Task: estimate the transition-state theory on HSE06-D3(BJ)//r²SCAN+rVV10 result for MoCl5 adsorbed on a full inhibitor layer of butanoic acid (bound by nPrCOOH + OH* → C4H7O2* + H2O; 4.5 per nm²) on amorphous Al2O3 with 7.2 OH per nm² (1.11 nm² cell, gas at 10 Pa) (remark: not checked against measurements; one patch of a glass that a learned potential made; the slab has a lower form; with estimated vibrations).
Answer: common logarithm of the fraction of sites occupied by the intact molecule at equilibrium at 400 °C, disregarding reactions -9.2